DFT results

formula & symmetry & system & theory & result & measured \\
\hline
Sr(SCN)2 & No. 15 & - & TASK & calculated TASK lowest direct band gap minus fundamental band gap 0.02 eV & - \\
LuAu2Si2 & No. 139 & - & PBEsol, fully quasi-harmonic & average linear CTE at room temperature from full quasi-harmonic PBEsol calculations 16.7 ppm/°C & - \\
LaBeBO4 & No. 82 & - & r²SCAN & ρ 4.90 g/cm³; energy relative to competing phases 127 meV atom⁻¹; E_coh 6.72 eV per atom & - \\
AcTiSi3 & No. 194 & - & phonons alone in r²SCAN, at 300 K & electronic mean free path ℓ at room temperature calculated with r²SCAN 12.5 nm & - \\
Tl2Ni3IrTe6 & No. 164 & - & r²SCAN+rVV10 & heat of formation -0.25 eV per atom & - \\
BaAuTl3 & No. 107 & - & r²SCAN & calculated E_gap 0.00 eV & - \\
H5O2F & No. 4 & - & a switching path (energies and Berry phases in r²SCAN+rVV10) & theoretical polarization switching field 23.0 MV/cm & - \\
YBiBr6 & No. 149 & - & r²SCAN & volume per atom 37.8 A^3/atom & - \\
V2O5 & No. 129 & - & r²SCAN+rVV10 & ρ 3.44 g/cm³; energy relative to competing phases -56 meV atom⁻¹; E_coh 5.95 eV per atom & V2O5 (Pmmn): cohesive energy 5.6292 eV per atom (0 K); V2O5 (orthorhombic, Pmmn): density 3.35 g/cm³ (theoretical density) \\
SrZnGeO4 & No. 82 & - & GGA-PBEsol & net magnetic moment μ 0.00 Bohr magnetons per atom & - \\
Na2Ta2O5 & No. 131 & - & r²SCAN & heat of formation -2.54 eV per atom & - \\
CuZnGeSi2As5 & P1 & - & r²SCAN with spin-orbit coupling & r²SCAN valence-band split-off gap Δso 0.200 eV; spin splitting at the top of the valence band with the r2SCAN meta-GGA 12 meV; Rashba parameter at the VBM (r2SCAN) 0.46 eV Å; single-axis spin fraction at the valence band edge in r²SCAN 88 %; overall proportion of VBM spin polarization along one axis from r2SCAN 88 % & - \\
Sc2Cr3O12 & No. 230 & start: r²SCAN & G₀W₀@r²SCAN & smallest direct quasiparticle gap from G0W0 on top of r2SCAN 4.39 eV; offset of the smallest direct gap above the band gap in G0W0 starting from r2SCAN 0.07 eV & - \\
Sr2H2IBr & No. 99 & - & r²SCAN+rVV10, for one domain at 0 K & magnitude of d33 along [001] 3.6 pC/N & - \\
NaLiBa2F6 & No. 225 & - & r²SCAN & high-frequency dielectric constant ε∞ 2.44; frequency of the lowest-lying optical mode -79 cm^-1; ω_max(Γ) with LO–TO splitting 509 cm^-1 & - \\
LuBC & No. 63 & - & linear response in PBEsol & total EPC strength 0.29 & - \\
ErNb4C5 & No. 166 & - & anisotropic Eliashberg theory in r²SCAN & anisotropic Eliashberg Tc (r2SCAN) 16.6 K & - \\
LiCdGa & Pnma & wavelength: 350, thickness: 10 & PBEsol, from the optical spectrum & ωp,intra 3.70 eV & - \\
NiCuSb2 & No. 164 & - & r²SCAN & ρ(300 K) 9.2 micro-ohm cm & - \\
SrPtP & No. 187 & - & optB86b-vdW & heat of formation -1.14 eV per atom & - \\
Ga2SiO5 & No. 62 & - & r²SCAN & electron DOS mass 0.37 m_0; electron effective mass in the lightest direction 0.33 m_0; heaviest principal electron mass 0.41 m_0; vertical energy gap from the conduction band edge to the next band up 2.68 eV; hole density-of-states effective mass 8.37 m_0; lowest hole effective mass in any crystal direction 2.45 m_0 & - \\
RbCaSb & P4/nmm & - & r²SCAN & net magnetic moment μ 0.00 Bohr magnetons per atom & - \\
IrTeI & No. 12 & temperature: 300 & r²SCAN+rVV10 & four-phonon scattering rate of heat-carrying phonons normalized to their total rate at room temperature (Boltzmann equation, r2SCAN functional) 5 %; thermal-conductivity-weighted median phonon mean free path at room temperature from r2SCAN BTE calculations 49.9 nm & - \\
Cu2Al2Se3S & No. 5 & - & HSE & net magnetic moment μ 0.00 Bohr magnetons per atom & - \\
SrGa2As2O7 & No. 155 & - & r²SCAN & calculated E_gap 4.50 eV & - \\
TlPb2Bi & No. 123 & - & r²SCAN+rVV10 & heat of formation 0.00 eV per atom & - \\
La5Ru2Bi & No. 140 & - & GGA-PBEsol & heat of formation -0.44 eV per atom & - \\
NaSr3BiO6 & No. 167 & - & r²SCAN, of the electrons alone, at long wavelengths & refr. index 1.921; birefringence 0.036 & - \\
PbBiO2Br & I4mm & - & r²SCAN & ρ 8.46 g/cm³; energy relative to competing phases 14 meV atom⁻¹; E_coh 3.75 eV per atom & - \\
LiAc3Bi5 & No. 193 & - & r²SCAN+rVV10 & net magnetic moment μ 0.00 Bohr magnetons per atom & - \\
HgCd & No. 123 & - & r²SCAN+rVV10 & net magnetic moment μ 0.00 Bohr magnetons per atom & - \\
La3Lu & No. 139 & - & linear response in PBEsol & total EPC strength 1.33 & - \\